Simulation summary

| crystal | case | method | remark | result |
|---|---|---|---|---|
| bixbyite In₂O₃ | Pd-for-In substitution (Pd_{In}), ground-state configuration in each charge state | HSE06 hybrid DFT | the supercell may bias an open shell's anisotropy; not checked against measurements | lowest (most negative or least positive) strain derivative of the formation energy among defect orientations, (001) biaxial tension, q = 0 7 meV/%; maximum dE_f/dε over defect orientations for biaxial tensile strain in the (001) plane, charge state 0 59 meV/%; strain derivative of the defect formation energy for uniaxial stress along [110] (tensile strain positive), charge state 0, minimum over defect orientations -9 meV/%; strain derivative of the defect formation energy for uniaxial stress along [110] (tensile strain positive), charge state 0, maximum over defect orientations 47 meV/% |
| beta-Ga₂O₃ | N-for-O substitution neighboring the Ga vacancy (N_{O}–V_{Ga}), ground-state configuration in each charge state | HSE06 hybrid DFT | not checked against measurements | dΔE_f/dε for (001) in-plane biaxial strain (positive in tension), q = +4, ε_F = 0 at the VBM -39 meV/%; strain derivative of the defect formation energy under uniaxial tension along [100], charge state +4, Fermi level at the VBM -36 meV/% |
| monoclinic HfO₂ | F-for-O substitution neighboring the O vacancy (F_{O}–V_{O}), ground-state configuration in each charge state | r2SCAN meta-GGA | the pair may not be bound; the supercell may bias an open shell's anisotropy; not checked against measurements | dΔE_f/dε for (001) in-plane biaxial strain (positive in tension), q = +2, ε_F = 0 at the VBM 43 meV/%; strain derivative of the defect formation energy under uniaxial tension along [100], charge state +2, Fermi level at the VBM 73 meV/% |
| theta-Al₂O₃ | Si-for-Al substitution neighboring the O vacancy (Si_{Al}–V_{O}), ground-state configuration in each charge state | DD-r2SCAN | the supercell may bias an open shell's anisotropy; not checked against measurements | biaxial strain coefficient of the formation energy, (001) plane, tensile strain positive, charge state q = 0 74 meV/%; formation energy change per unit tensile strain under [100] uniaxial stress, defect charge 0 -38 meV/% |